Computed values

PET-OMAD-S (machine-learned potential) gives Ti3CN2 (P-3m1) an elastic constant C44 of 199.0 GPa, a Hill-averaged Poisson ratio of 0.228, a v_L (polycrystal) of 9.633 km s⁻¹, a polycrystalline shear wave velocity of 5.719 km s⁻¹ and a θ_D^el of 891.3 K. PBEsol+D3(BJ) gives the magnesium zinc mercury oxide Mg4ZnHgO6 (C2/m) a mean atomic volume of 10.1 Å³/atom.